First-principles data

| formula | space group | system | functional | electron affinity [eV] |
|---|---|---|---|---|
| CsRbPt3S4 | Fmm2 | (110) surface, 5.5 Å film | GGA-PBEsol | 3.17 |
| MgZnSe2 | R3m | (11-20) surface, 8.1 Å film | GGA-PBEsol | 3.58 |